{"compound": "RhI(CO)2⁻ + CO⁺ ion-pair channel of gas-phase RhI(CO)3 under electron impact", "method": "PBE0-D3(BJ)//ωB97X-D3(BJ)", "remark": "not checked against measurements", "0 K thermochemical limit for the reaction [eV]": 13.10}
{"compound": "electron-induced dipolar dissociation (DD) of an isolated Ir(PF3) molecule into Ir⁺ and [PF3]⁻", "method": "B2GP-PLYP-D3(BJ)//ωB97X-D3(BJ)", "remark": "not checked against measurements; a ground state's spin is unsure", "0 K thermochemical limit for the reaction [eV]": 11.94}
{"compound": "the gas-phase dissociative ionization e⁻ + GaH3(OH2) → GaH3 + H2O⁺ + 2 e⁻", "method": "PBE0-D3(BJ)//ωB97X-D3(BJ)", "remark": "not checked against measurements", "0 K thermochemical limit for the reaction [eV]": 12.86}
{"compound": "gas-phase dissociative ionization e⁻ + WCl5(NEtMe) → WCl4(NEtMe) + Cl⁺ + 2 e⁻", "method": "ωB97M-V//ωB97X-D3(BJ)", "remark": "not checked against measurements", "0 K thermochemical limit for the reaction [eV]": 14.95}